Task: estimate the r²SCAN result for the point defect Zn_Al (site 1 of 2) in RbAlS2 [C2] (12.5% Zn-doped).
Answer: cell spin magnetic moment 0.998 μ_B and largest single-site spin moment (m_max) 0.115 μ_B

Task: estimate the r²SCAN result for a substitutional vanadium impurity at the Ta site in ZrTi2TaN4 [P2/m] (site fraction 1/4) (remark: doubtful).
Answer: cell spin magnetic moment 1.637 μ_B

Q: What does r2SCAN+D3(BJ) give for Zn substituting for In (next to 1 In and 3 S) in In2Ga2SSe3 [P3m1] (1 in 8) (remark: doubtful: the moment doesn't fit the electron count, so bands are partly filled on this k-mesh)?
A: The cell spin magnetic moment is 0.556 μ_B and the largest single-site spin moment (m_max) is 0.034 μ_B.

Q: What does r²SCAN give for the point defect Ca_Rb in RbKS [Pnma] (site fraction 1/8)?
A: The cell spin magnetic moment is 1 μ_B and the largest single-site spin moment (m_max) is 0.127 μ_B.

Q: What does PBEsol+SOC give for Zn substituting for Zr in ZrO2 [P42/nmc] (1 in 8)?
A: The cell spin magnetic moment is 1.997 μ_B, the largest single-site spin moment (m_max) is 0.201 μ_B and the largest magnitude of the atomic orbital moment μL is 0.011 μ_B.

Task: estimate the GGA-PBEsol result for Np substituting for U in K2UO4 [I4/mmm] (1 in 5).
Answer: cell spin magnetic moment 1 μ_B and largest single-site spin moment (m_max) 0.879 μ_B

Task: estimate the optPBE-vdW result for the point defect Ni_Mg in MgO [Fm-3m] (site fraction 1/27).
Answer: cell spin magnetic moment 2 μ_B and largest single-site spin moment (m_max) 1.536 μ_B

Q: What does r²SCAN give for Ti substituting for Bi in Bi2MoO6 [P42/mnm] (1 in 8) (remark: doubtful: the moment doesn't fit the electron count, so bands are partly filled on this k-mesh)?
A: The cell spin magnetic moment is 0.833 μ_B and the largest single-site spin moment (m_max) is 0.223 μ_B.

Task: estimate the GGA-PBEsol result for the point defect Ge_B (site 2 of 2) in SrB4O7 [Pmn21] (site fraction 1/16) (remark: doubtful: the cell isn't fully relaxed).
Answer: cell spin magnetic moment 1 μ_B and largest single-site spin moment (m_max) 0.170 μ_B

Q: What does GGA-PBEsol give for the point defect Sn_Mn in Li2MnBr5 [Cm] (site fraction 1/4) (remark: doubtful: the moment doesn't fit the electron count, so bands are partly filled on this k-mesh)?
A: The cell spin magnetic moment is 3.986 μ_B and the largest single-site spin moment (m_max) is 3.745 μ_B.

Task: estimate the GGA-PBEsol result for the point defect Mo_Y in Y3ScO6 [R-3] (site fraction 1/12).
Answer: cell spin magnetic moment 3 μ_B

Task: estimate the MS1 result for the point defect In_Be in orthorhombic BeSiN2 [Pna21] (site fraction 1/8).
Answer: cell spin magnetic moment 1 μ_B and largest single-site spin moment (m_max) 0.141 μ_B

Task: estimate the N12 result for the neutral point defect V_Sb in a sheet of MgSb2F8 (cell size N_atoms = 33).
Answer: cell spin magnetic moment 1 μ_B and largest single-site spin moment (m_max) 0.419 μ_B

Task: estimate the MS0 result for the neutral point defect Hg_S (site 1 of 4) in Cd6HgS4Se3 [R3m] (cell size N_atoms = 42) (remark: doubtful).
Answer: cell spin magnetic moment 0.222 μ_B and largest single-site spin moment (m_max) 0.028 μ_B

Task: estimate the HSE result for the point defect Se_O in rutile VO2 [P42/mnm] (6.25% Se-doped).
Answer: cell spin magnetic moment 6 μ_B and largest single-site spin moment (m_max) 1.183 μ_B

Task: estimate the r2SCAN+D3(BJ)-ATM result for the point defect N_O (site 3 of 3) in Y2V2O7 [C2/m] (site fraction 1/21).
Answer: cell spin magnetic moment 5 μ_B and largest single-site spin moment (m_max) 1.171 μ_B

Q: What does DFT-LDA give for the point defect Pb_Ga (site 1 of 2) in In3GaAs4 [Cm] (site fraction 1/6) (remark: doubtful)?
A: The cell spin magnetic moment is 0.178 μ_B and the largest single-site spin moment (m_max) is 0.041 μ_B.

Task: estimate the r²SCAN result for the point defect Bi_Pb (site 1 of 2) in Mg2Pb3S5 [C2/m] (site fraction 1/12) (remark: doubtful).
Answer: cell spin magnetic moment 0.335 μ_B and largest single-site spin moment (m_max) 0.029 μ_B

Q: What does GGA-PBEsol give for the point defect N_O (6-fold site) in Fr3MnO4 [Imm2] (site fraction 1/16)?
A: The cell spin magnetic moment is 7 μ_B and the largest single-site spin moment (m_max) is 1.442 μ_B.

Task: estimate the r2SCAN+rVV10 result for the point defect Sb_Fe in K2FeGeTe4 [I-42m] (site fraction 1/4).
Answer: cell spin magnetic moment 11 μ_B and largest single-site spin moment (m_max) 3.441 μ_B

Q: What does GGA-PBEsol give for the point defect P_O (3-fold site) in M-type LuTaO4 [C2/c] (site fraction 1/16)?
A: The cell spin magnetic moment is 1 μ_B and the largest single-site spin moment (m_max) is 0.399 μ_B.

Q: What does GGA-PBEsol give for the point defect P_Hg in stannite-type Cu2HgGeS4 (site fraction 1/4) (remark: doubtful)?
A: The cell spin magnetic moment is 0.131 μ_B and the largest single-site spin moment (m_max) is 0.030 μ_B.

Task: estimate the GGA-PBEsol result for the neutral point defect Bi_Mo in MoBiF6 [R-3] (cell size N_atoms = 32).
Answer: cell spin magnetic moment 9 μ_B and largest single-site spin moment (m_max) 1.894 μ_B

Task: estimate the r2SCAN+D3(BJ)-ATM result for Ag substituting for Cd in Pt3CdO6 [Cmmm] (1 in 4) (remark: doubtful: the moment doesn't fit the electron count, so bands are partly filled on this k-mesh).
Answer: cell spin magnetic moment 0.555 μ_B and largest single-site spin moment (m_max) 0.196 μ_B

Q: What does r²SCAN give for the neutral point defect V_Cs (site 1 of 2) in CsNiF3 [R3m] (cell size N_atoms = 30) (remark: doubtful: the moment doesn't fit the electron count, so bands are partly filled on this k-mesh)?
A: The cell spin magnetic moment is 4.714 μ_B and the largest single-site spin moment (m_max) is 1.891 μ_B.

Task: estimate the r2SCAN+rVV10 result for Mn3CoAl4 [P4/mmm].
Answer: cell spin magnetic moment 31.58 μ_B and largest single-site spin moment (m_max) 2.893 μ_B

Q: What does r2SCAN+D3(BJ) give for a neutral F interstitial in In4GaN5 [R3m] (30-atom cell)?
A: The cell spin magnetic moment is 1 μ_B and the largest single-site spin moment (m_max) is 0.717 μ_B.

Q: What does r2SCAN+rVV10 give for Co substituting for Ge in chalcopyrite CdGeP2 [I-42d] (1 in 8)?
A: The cell spin magnetic moment is 1 μ_B and the largest single-site spin moment (m_max) is 0.969 μ_B.

Q: What does r²SCAN give for a neutral C vacancy in KCuC2 [P42/mmc] (32-atom cell)?
A: The cell spin magnetic moment is 2 μ_B and the largest single-site spin moment (m_max) is 0.727 μ_B.

Task: estimate the BEEF-vdW result for the point defect Mg_Ga (3-fold site) in FeGa3 [P42/mnm] (site fraction 1/24).
Answer: cell spin magnetic moment 1 μ_B and largest single-site spin moment (m_max) 0.580 μ_B

Task: estimate the optB88-vdW result for Ge substituting for Ga (site 1 of 4) in Ga4TeSe3 [P63mc] (4.17% Ge) (remark: doubtful).
Answer: cell spin magnetic moment 0.238 μ_B and largest single-site spin moment (m_max) 0.045 μ_B

Task: estimate the N12 result for the neutral point defect V_I (next to 2 Ga and 1 Y) in YGaI4 [C2/m] (cell size N_atoms = 36) (remark: doubtful).
Answer: cell spin magnetic moment 0.996 μ_B